DFT results

La2BiAlO6 (P4/mmm, tetragonal) by LAK (remark: doubtful) → average DOS within approximately ±0.2 eV of the Fermi level 0.254 states/eV per atom